methylated a-SiO$_{2}$ representing SiOCH, with surface densities of 2.8 nm⁻² for Si-CH$_{3}$ and 1.4 nm⁻² for OH, reaction O-H* + Si2Cl6 → O-SiCl3* + SiHCl3, 1.45 nm² cell | rev-vdW-DF2//r²SCAN+rVV10 (remark: not checked against measurements; one patch of a glass that a learned potential made; the slab may have a lower form) | reaction energy from the separated reactants to the adsorbed products: -1.76 eV | reaction energy between isolated reactants and isolated products: -1.29 eV | gaseous product desorption energy: 0.47 eV
decomposition step of surface-bound cyclic C(CHCH)CH(O)CHCHCHCH to cyclic C(CHC)CH(O)CHCHCHCH plus adsorbed H on Ru(10$\bar{1}$5) | optB88-vdW//rev-vdW-DF2 (remark: not checked against measurements) | ΔE$_{rxn}$ (species adsorbed separately): -0.81 eV
the reaction Ti(C2H5)CpCl2* → TiCpCl2* + C2H5* on Al-terminated γ-TiAl(110) | rev-vdW-DF2 (remark: this method puts whole depositions too far uphill) | ΔE$_{rxn}$ (species adsorbed separately): -0.60 eV
amorphous Si$_{3}$N$_{4}$ with 4.3×10¹⁴ cm⁻² NH$_{2}$ and 4.3×10¹⁴ cm⁻² NH, reaction [C4H7O2]* + MoO2Cl2 → Cl* + [C4H7O2]MoO2Cl at a full inhibitor layer of butanoic acid (bound by nPrCOOH + NH2* → C4H7O2* + NH3; 4.3 per nm²), less one molecule per cell,, 1.16 nm² cell | ωB97M-V//r²SCAN+rVV10 (remark: not checked against measurements; its edge-sharing tetrahedra may be unusually reactive; one patch of a glass that a learned potential made; the slab has a lower form) | reaction energy from the separated reactants to the adsorbed products: -0.10 eV | reaction energy between isolated reactants and isolated products: 0.75 eV
bare TiN(100), reaction HfCp2Cl2 → Hf(C5H5)Cl2* + C5H5* (HfCp2Cl2 = dichlorobis(cyclopentadienyl)hafnium), 1.16 nm² cell | r²SCAN+rVV10 (remark: not checked against measurements) | reaction energy from the separated reactants to the adsorbed products, with the surface annealed: -2.23 eV
the reaction Al(CH3)2Cl2* → Al(CH3)2Cl* + Cl* on Al-terminated θ-CuAl2(001) | rev-vdW-DF2 (remark: this method puts whole depositions too far uphill) | ΔE$_{rxn}$ (species adsorbed separately): 0.01 eV
the reaction SiFI3* → SiI3* + F* on Si-terminated tetragonal MoSi2(112) | rev-vdW-DF2 (remark: not checked against measurements; an adsorbate has partly split) | ΔE$_{rxn}$ (species adsorbed separately): -0.28 eV
fluorinated monoclinic HfO2(-111), with 18.3 F per nm², ligand transfer F* + AlCl(CH3)2 → CH3* + AlFCl(CH3), which hands CH3 to a top Hf atom (originally bonded to 5 F and 3 O), 1.31 nm² cell | RPBE//r²SCAN+rVV10 (remark: not checked against measurements; other bonds change too; the starting site has a lower form; the surface is metastable, as it has a lower form) | ΔE (separated reactants → separated products): 0.49 eV | reaction energy with products still adsorbed, relative to the separated reactants: 0.48 eV | energy change on desorption of the gaseous product: 0.01 eV
the reaction Sc(CH3NC(CH3)NCH2)* → Sc* + CH3NC(CH3)NCH2* on Al/Sc-terminated Al3Sc(111) precovered with 12.1 N per nm², 1.16 nm² cell | rev-vdW-DF2 (remark: this method puts whole depositions too far uphill; the surface itself rearranges; the layer rearranges into a lower form than its reference; the layer rearranges into a higher form than its reference, and a lower one may exist; the layer has a lower arrangement that the search missed; may include a further rebuilding of the surface) | ΔE$_{rxn}$ (species adsorbed separately): -0.21 eV
surface reaction AlF$_{2}$_ads → AlF_ads + F_ads on IrAl(110), Al/Ir termination | RPBE//rev-vdW-DF2 (remark: this method puts whole depositions too far uphill) | ΔE$_{rxn}$ (species adsorbed separately): 0.74 eV
otherwise bare Si(001)-(2×1), reaction I* + H* → HI(g) (recombinative desorption) at the two atoms of one dimer (Si-I and Si-H), 2.36 nm² cell | RPBE//r²SCAN+rVV10 (remark: not checked against measurements) | reaction energy ΔE$_{r}$ to the isolated products: 2.35 eV
decomposition of adsorbed SiCl$_{3}$CH$_{3}$ to adsorbed CH$_{3}$ and adsorbed SiCl$_{3}$ on the Mo(110) surface | rev-vdW-DF2 (remark: not checked against measurements) | ΔE$_{rxn}$ (species adsorbed separately): -1.62 eV